Simulation summary

[SevenNet-0+D3(BJ) (machine-learned potential)] HgCdMg₂Te₄ (P3m1): ΔEf = -0.52 eV/atom
[r²SCAN] Zr₂ScAg (P4mm): ΔEf = -0.09 eV/atom
[PBEsol] Au₂ThCs₂Te₄ (C2/m): ΔEf = -0.88 eV/atom
[LDA] ordered Hg₀.₂₅Mg₀.₇₅Te (P4̄3m) (remark: doubtful: it includes the strain energy of another functional's geometry): ΔEf = -0.65 eV/atom
[LDA] W₂SnSe₆ (C2/m): ΔEf = -0.40 eV/atom
[WC] Bi₂Mg₂AsP (C2) (remark: doubtful: it includes the strain energy of another functional's geometry): ΔEf = -0.18 eV/atom
[optB86b-vdW] ScHf3N2S2 (P3m1): ΔEf = -1.86 eV/atom
[rev-vdW-DF2] YAuGe (P63mc): ΔEf = -0.89 eV/atom
[r2SCAN+D3(BJ)] Ba₂Sb₂O₇ (Imma) (remark: doubtful: it includes the strain energy of another functional's geometry): ΔEf = -2.30 eV/atom
[LDA] PbCd₂S₂Te (P3m1): ΔEf = -0.42 eV/atom
[SCAN] GaB₂P₃ (P3m1): ΔEf = -0.22 eV/atom
[PBEsol] MgGaAl (Imma): ΔEf = -0.06 eV/atom